## initially bare Si(100), with buckled dimers (p(2×2)), after adsorbing 1.7 Br per nm², removal of one surface atom as SiBr2(g), 1.18 nm² cell
rev-vdW-DF2//r²SCAN+rVV10 results
remark: not checked against measurements; an upper bound
ΔE_removal at the most favorable site found, with any ligands drawn from the surface: 4.85 eV

## Si0.5Ge0.5(100)-(2×1), with one Cl on each dimer atom, after replacing 4.9 Cl per nm² by F, removal of one surface atom as SiF4(g), 1.23 nm² cell
RPBE//r²SCAN+rVV10 results
remark: not checked against measurements; a rebuilt layer, which a real surface needn't reach; an upper bound; one random arrangement of the alloy
ΔE_removal at the most favorable site found, with any ligands drawn from the surface: 0.92 eV

## H-covered Al(100) at a coverage of 12.6 H atoms/nm², starting from the clean surface, removal of one surface atom as Al(g), 1.27 nm² surface cell
r²SCAN+rVV10 results
remark: not checked against measurements; an upper bound
ΔE_removal at the most favorable site found, with any ligands drawn from the surface: 4.49 eV

## initially bare Cu(110), after adsorbing 16.7 F per nm², removal of one surface atom as Cu(g), 0.72 nm² cell
r²SCAN+rVV10 results
remark: not checked against measurements; a rebuilt layer, which a real surface needn't reach; an upper bound
ΔE_removal at the most favorable site found, with any ligands drawn from the surface: 4.42 eV

## initially bare monoclinic HfO2(-111), after replacing 1.5 O per nm² by 2 Br each, removal of one surface atom as HfBr4(g), 1.31 nm² cell
rev-vdW-DF2//r²SCAN+rVV10 results
remark: not checked against measurements; an upper bound
ΔE_removal at the most favorable site found, with any ligands drawn from the surface: 8.01 eV